Simulation summary

At the ωB97M-V//ωB97X-D3(BJ) level, the gas-phase reaction Si(CH3)2(N(CH3)2)2 + SiH(NH2)3 → SiH(CH3)2(N(CH3)2) + Si(NH2)3(N(CH3)2) (second reactant: a molecular model of a hydride on nitride; surface modeled: silicon nitride) (remark: not checked against measurements) shows a reaction enthalpy at 298 K of -0.7 kJ/mol, a Gibbs energy of reaction at 100 °C and 1 bar of -2.6 kJ/mol, a Gibbs energy of reaction at 200 °C and 1 bar of -3.3 kJ/mol, a Gibbs energy of reaction at 300 °C and 1 bar of -4.0 kJ/mol and a Gibbs energy of reaction at 400 °C and 1 bar of -4.7 kJ/mol.
At the PW6B95-D3(BJ)//ωB97X-D3(BJ) level, TiCl4 + H2O2 → Ti(OOH)Cl3 + HCl (gas-phase protonolysis) (remark: the same calculation in ωB97M-V missed its lab check on transition metals' reaction enthalpies) shows a reaction enthalpy at 298 K of -6.2 kJ/mol.
According to r2SCAN+rVV10//PBE0-D3(BJ), the gas-phase reaction Ir(acac)(cod) → Ir(acac) + cod (acac: acetylacetonate, cod: 1,5-cyclooctadiene) (remark: not checked against measurements) has a reaction enthalpy at 298 K of 501.6 kJ/mol.
According to r2SCAN+rVV10//PBE0-D3(BJ), the gas-phase reaction Ru(CH2CHCHCH2)(PhEt) → Ru(CH2CHCHCH2) + PhEt (PhEt: ethylbenzene) (remark: not checked against measurements) has a reaction enthalpy at 298 K of 322.6 kJ/mol.